Simulation summary

- Tl3ClBr2 (P-6m2, No. 187), lead substituting for thallium (next to 6 Br), at a (0001) biaxial strain of -2.4% (ordered structure's axes), site fraction 1/12: PBE+rVV10L (remark: doubtful) net spin moment of the cell 0.339 μB, largest spin moment on one atom 0.099 μB
- Ni3SnPbS2 (R-3m, No. 166): SevenNet-0 (machine-learned potential) bulk modulus 55 GPa